| crystal | symmetry | case | method | result |
|---|---|---|---|---|
| MoN2Zr | P-6m2, #187 | neutral antisite Zr on the Mo sublattice (ZrMo), 36-atom supercell, referenced to the pure elements | PET-MAD-S 1.6 (machine-learned potential) | formation energy -2.78 eV |
| CdHgSTe | R3m, #160 | - | r²SCAN | volume 30.5 Å³ per atom |